DFT results

We ran r2SCAN+rVV10 on thortveitite-type Mg2As2O7 [C2/m] (+2% uniaxial strain along [010]) and found that its energy at which optical absorption first reaches 10 per micrometre is 5.461 eV, its power reflection coefficient at 589 nm is 7.843 %, its refractive index at 589 nm is 1.778, its extinction coefficient κ (λ = 589 nm) is 0.000, its refractive index at 193 nm is 2.015 and its extinction coefficient κ (λ = 193 nm) is 0.407.